Within MACE-MPA-0 (machine-learned potential), Co4PtNiAl2 (space group #65) is found to have a G_VRH of 62.04 GPa, an E_Hill of 166.2 GPa, a νH of 0.340, a longitudinal wave velocity of the polycrystalline aggregate of 5.256 km s⁻¹, a vt (polycrystal) of 2.590 km s⁻¹ and a θD^el of 376.1 K.

ZnPbP2 (space group #39) was studied in PET-OMat-S (machine-learned potential), where its G_VRH equals 29.58 GPa, its E_Hill equals 75.18 GPa, its νH equals 0.271, its longitudinal wave velocity of the polycrystalline aggregate equals 4.084 km s⁻¹, its vt (polycrystal) equals 2.290 km s⁻¹ and its θD^el equals 260.8 K.

Within PET-OMat-S (machine-learned potential), FeMnSe3 (space group P21/m) is found to have a G_VRH of 27.60 GPa, an E_Hill of 69.09 GPa, a νH of 0.252, a longitudinal wave velocity of the polycrystalline aggregate of 3.666 km s⁻¹, a vt (polycrystal) of 2.112 km s⁻¹ and a θD^el of 263.2 K.

Within MACE-MPA-0 (machine-learned potential), Fe5Te4 (space group #87) is found to have a G_VRH of 25.94 GPa, an E_Hill of 66.91 GPa, a C11 of 80.77 GPa, a C12 of 42.63 GPa, a C13 of 32.61 GPa and a C33 of 100.2 GPa.

Zn2Hf2GeO8 (space group C2/m) was studied in MACE-MPA-0+D3(BJ) (machine-learned potential), where its G_VRH equals 23.46 GPa, its E_Hill equals 63.44 GPa, its νH equals 0.352, its longitudinal wave velocity of the polycrystalline aggregate equals 3.786 km s⁻¹, its vt (polycrystal) equals 1.809 km s⁻¹ and its θD^el equals 262.6 K.

Within PET-OMat-S (machine-learned potential), Mg4La4Zn3CdIn4 (space group #215) is found to have a G_VRH of 21.85 GPa, an E_Hill of 57.16 GPa, a C11 of 73.96 GPa, a C12 of 37.57 GPa, a C44 of 24.69 GPa and a νH of 0.308.

Within PET-MAD-S 1.6 (machine-learned potential), Sc3AlGaN5 (space group #44) is found to have a G_VRH of 147.2 GPa, an E_Hill of 358.0 GPa, a νH of 0.216, a longitudinal wave velocity of the polycrystalline aggregate of 9.195 km s⁻¹, a vt (polycrystal) of 5.534 km s⁻¹ and a θD^el of 834.2 K.

Ca3Cu2Cd2P4 (space group #164) was studied in PBEsol, where its G_VRH equals 46.59 GPa, its E_Hill equals 115.0 GPa, its C11 equals 160.4 GPa, its C12 equals 49.85 GPa and its C13 equals 37.64 GPa.

Pd2Ge (space group I4/mmm) was studied in PET-MAD-S 1.6 (machine-learned potential) (remark: doubtful: it relaxed to a cell whose proportions differ from the given one's by over 8%), where its G_VRH equals 29.90 GPa, its E_Hill equals 83.72 GPa, its relative total energy (P-62m phase taken as zero) equals 47.12 meV/atom, its νH equals 0.400, its longitudinal wave velocity of the polycrystalline aggregate equals 4.288 km s⁻¹ and its vt (polycrystal) equals 1.752 km s⁻¹.

Within PET-OMat-S+D3(BJ) (machine-learned potential), In2Ga2Te3Se3 (space group #8) is found to have a G_VRH of 13.00 GPa, an E_Hill of 34.19 GPa and a νH of 0.315.

BaZnAlGa2 (space group #44) was studied in PET-OMAD-S (machine-learned potential), where its G_VRH equals 33.77 GPa, its E_Hill equals 82.92 GPa, its νH equals 0.228, its longitudinal wave velocity of the polycrystalline aggregate equals 4.092 km s⁻¹, its vt (polycrystal) equals 2.429 km s⁻¹ and its θD^el equals 288.4 K.

Within PET-OMat-S (machine-learned potential), Co5Pd2Ni5 (space group #12) is found to have a G_VRH of 87.66 GPa, an E_Hill of 226.4 GPa, a νH of 0.291, a longitudinal wave velocity of the polycrystalline aggregate of 5.589 km s⁻¹, a vt (polycrystal) of 3.032 km s⁻¹ and a θD^el of 444.6 K.

Within SevenNet-l3i5 (machine-learned potential), USb (space group Fm-3m) is found to have a G_VRH of 24.67 GPa, an E_Hill of 66.11 GPa, a C11 of 195.2 GPa, a C12 of 5.53 GPa, a C44 of 5.17 GPa and a νH of 0.340.

Within PET-OMAD-S (machine-learned potential), Ta4Ti3W (space group #123) is found to have a G_VRH of 20.85 GPa, an E_Hill of 59.69 GPa, a C11 of 177.4 GPa, a C12 of 141.9 GPa, a C13 of 137.6 GPa and a C33 of 145.8 GPa.

NbZn2Co (space group P4/mmm) was studied in SevenNet-0 (machine-learned potential), where its G_VRH equals 34.13 GPa, its E_Hill equals 96.07 GPa, its C11 equals 219.9 GPa, its C12 equals 174.4 GPa, its C13 equals 130.2 GPa and its C33 equals 246.2 GPa.

Mg2ScVO6 (space group #146) was studied in PBEsol, where its G_VRH equals 74.64 GPa, its E_Hill equals 191.8 GPa, its C11 equals 292.9 GPa, its C12 equals 129.9 GPa and its C13 equals 74.36 GPa.

Within MACE-MPA-0 (machine-learned potential), Y2CuAgSe4 (space group #6) is found to have a G_VRH of 19.61 GPa, an E_Hill of 52.77 GPa, a νH of 0.345, a longitudinal wave velocity of the polycrystalline aggregate of 3.899 km s⁻¹, a vt (polycrystal) of 1.895 km s⁻¹ and a θD^el of 216.0 K.

Cd3Zn2S2Te3 (space group #44) was studied in PET-MAD-S 1.6 (machine-learned potential), where its G_VRH equals 18.68 GPa, its E_Hill equals 49.73 GPa, its νH equals 0.331, its longitudinal wave velocity of the polycrystalline aggregate equals 3.708 km s⁻¹, its vt (polycrystal) equals 1.863 km s⁻¹ and its θD^el equals 204.3 K.

Within PBEsol, In2PAs (space group #156) is found to have a G_VRH of 28.32 GPa, an E_Hill of 73.44 GPa, a C11 of 101.5 GPa, a C12 of 45.02 GPa, a C13 of 32.90 GPa and a C33 of 116.9 GPa.

Within PET-MAD-S 1.6 (machine-learned potential), V2PdAgS4 (space group #149) is found to have a G_VRH of 41.45 GPa, an E_Hill of 109.5 GPa, a C11 of 161.7 GPa, a C12 of 49.43 GPa, a C13 of 51.66 GPa and a C33 of 336.0 GPa.

Within MEAM (force field), V2Pd3 (space group #139) is found to have a G_VRH of 60.12 GPa, an E_Hill of 165.0 GPa, a C11 of 265.3 GPa, a C12 of 156.7 GPa, a C13 of 206.6 GPa and a C33 of 297.3 GPa.

Within MACE-MPA-0 (machine-learned potential), SrLa2SnO6 (space group #146) is found to have a G_VRH of 43.04 GPa, an E_Hill of 113.0 GPa, a C11 of 189.2 GPa, a C12 of 99.06 GPa, a C13 of 62.98 GPa and a C33 of 118.7 GPa.

Ag7Al3 (space group C2/m) was studied in SevenNet-l3i5 (machine-learned potential), where its G_VRH equals 14.47 GPa, its E_Hill equals 41.21 GPa, its νH equals 0.424, its longitudinal wave velocity of the polycrystalline aggregate equals 3.682 km s⁻¹, its vt (polycrystal) equals 1.339 km s⁻¹ and its θD^el equals 175.4 K.

WInO4 (space group #65) was studied in MACE-MPA-0 (machine-learned potential) (remark: doubtful: it relaxed to a cell whose proportions differ from the given one's by over 8%), where its G_VRH equals 74.83 GPa, its E_Hill equals 197.4 GPa, its νH equals 0.319, its longitudinal wave velocity of the polycrystalline aggregate equals 5.973 km s⁻¹, its vt (polycrystal) equals 3.080 km s⁻¹ and its θD^el equals 439.8 K.

Mg2AgAu3Cu10 (space group #8) was studied in PET-MAD-S 1.6 (machine-learned potential), where its G_VRH equals 25.17 GPa, its E_Hill equals 70.17 GPa, its νH equals 0.394, its longitudinal wave velocity of the polycrystalline aggregate equals 3.771 km s⁻¹, its vt (polycrystal) equals 1.579 km s⁻¹ and its θD^el equals 219.5 K.

TiVGe2 (space group #25) was studied in PET-OMAD-S (machine-learned potential), where its G_VRH equals 57.02 GPa, its E_Hill equals 151.0 GPa, its νH equals 0.324, its longitudinal wave velocity of the polycrystalline aggregate equals 5.650 km s⁻¹, its vt (polycrystal) equals 2.880 km s⁻¹ and its θD^el equals 391.9 K.

CaCd2S3 (space group C2/m) (on the lattice of CaMg2S3) was studied in PET-OMat-S (machine-learned potential), where its G_VRH equals 39.06 GPa, its E_Hill equals 103.6 GPa, its νH equals 0.326, its longitudinal wave velocity of the polycrystalline aggregate equals 5.450 km s⁻¹, its vt (polycrystal) equals 2.771 km s⁻¹ and its θD^el equals 342.6 K.

CoTeCl (space group P21/m) was studied in r²SCAN+rVV10, where its G_VRH equals 20.04 GPa, its E_Hill equals 50.52 GPa and its νH equals 0.260.

Within SevenNet-l3i5+D3(BJ) (machine-learned potential), CuAlSSe (space group #7) (P1-ordered, unlike-pair fraction 50%) is found to have a G_VRH of 27.29 GPa, an E_Hill of 73.25 GPa, a largest normal-mode wavenumber at the simulation cell's Brillouin-zone center of 429.1 cm⁻¹, a relative energy E_rel (reference: I212121 ordering) of -2.662 meV/atom, a νH of 0.342 and a longitudinal wave velocity of the polycrystalline aggregate of 5.159 km s⁻¹.

YPd6Sb (space group P4/mmm) was studied in PET-MAD-S 1.6 (machine-learned potential), where its G_VRH equals 49.42 GPa, its E_Hill equals 131.1 GPa, its C11 equals 197.4 GPa, its C12 equals 74.34 GPa, its C13 equals 100.2 GPa and its C33 equals 189.3 GPa.

C10H6N2O2 (space group #2) was studied in r²SCAN+D3(BJ), where its G_VRH equals 5.48 GPa, its E_Hill equals 14.33 GPa and its νH equals 0.307.

Within PET-OMat-S (machine-learned potential), MnFe14Co (space group #65) is found to have a G_VRH of 83.56 GPa, an E_Hill of 210.1 GPa, a νH of 0.257, a longitudinal wave velocity of the polycrystalline aggregate of 5.595 km s⁻¹, a vt (polycrystal) of 3.199 km s⁻¹ and a θD^el of 470.4 K.